Simulation summary

HSE06 ΔSCF on r²SCAN geometries run on CuAu-I ordered InGaAs2 (P-4m2), C on As's site next to Te on As's site, In and Ga in alternate (001) planes (the real alloy is mostly random), charge 0, atom: Te with 2 Ga at 2.74 to 2.85 Å and 2 In at 2.84 Å, part of the defect (remark: such values missed their lab check, which had only other elements; one k-point can split like atoms by about 0.3 eV) finished: Te 3d BE shift referenced to the tellurium-on-arsenic defect with charge +1 = -0.34 eV